DFT results

With PET-OMat-S (machine-learned potential), we obtain for In7P5As2 in Imm2 (Imm2 order with 43% unlike pairs) an energy relative to the Imm2 order with 29% unlike pairs of 0.332 meV/atom.
Calculations on HfN2W in P3m1, No. 156 with PBE yield a volume of 11 Å³ per atom.
With PET-OMat-S (machine-learned potential), we obtain for GePt6Si2 in P-6, No. 174 (under biaxial strain of +1.5% in the (0001) plane) an energy relative to the unstrained cell of 4.940 meV/atom and a mean in-plane stress, positive in tension of 3.310 GPa.
With r²SCAN, we obtain for hexagonal close-packed Re (at p = 15 GPa) (remark: without LO-TO splitting) a highest zone-center phonon of 119 cm⁻¹.
Calculations on CoAgAl2 in P4/mmm (-3.6% biaxial strain in the (001) plane) with PBE yield a computed band gap of 0.0 eV.
Calculations on Mg6S5Te in P3m1 with PBE yield an electron effective mass of 0.26 electron masses.
With PBE, we obtain for FeMnPt in Fmm2, No. 42 a formation energy of -0.1 eV per atom.
Calculations on C2Ge2TaZr3 in Cmm2, No. 35 with r²SCAN yield a density of states within about 0.2 eV of the Fermi level of 0.449 states/eV per atom.
Calculations on CdO2Pb in P4mm, No. 99 (at p = 6 GPa) with rev-vdW-DF2 yield a computed smallest direct gap of 1.346 eV.
Calculations on C4NbTi3 in P-43m, No. 215 (uniaxial [110] strain of +2%, laterally clamped) with GFN1-xTB (tight binding) yield an energy relative to the unstrained cell of 3.422 meV/atom and a uniaxial stress, positive in tension of 4.163 GPa.
Calculations on InTi in P4/mmm, No. 123 ([100] axis strained uniaxially by +0.75%) with SevenNet-0 (machine-learned potential) yield an energy relative to the unstrained cell of 0.062 meV/atom and a uniaxial stress, positive in tension of 0.126 GPa.
Calculations on ordered AlP0.875As0.125 in Cm, No. 8 with PBE+D3 (remark: doubtful: it includes the strain energy of another functional's geometry) yield a formation energy of -0.3 eV per atom.
With SevenNet-l3i5 (machine-learned potential), we obtain for GeIr6Pb in P-6m2, No. 187 a bulk modulus of 179 GPa.
With rev-vdW-DF2, we obtain for Ag2F12HfMo in Cmmm, No. 65 ([010] axis strained uniaxially by +2%) a lattice constant a of 7.248 Å, a lattice constant b of 7.416 Å, a lattice constant c of 9.488 Å, a density of 4.676 g/cm³, a mean distance to the nearest neighbour of 1.971 Å and a shortest distance from Ag to its first shell of neighbours of 2.252 Å.
With PET-MAD-S 1.6 (machine-learned potential), we obtain for ordered Sn0.25Si0.75 in Fmm2, No. 42 a volume of 25 Å³ per atom.
Calculations on ordered Ga0.875Al0.125P0.375As0.625 in Cm, No. 8 with PBEsol yield an electron effective mass of 0.08 electron masses.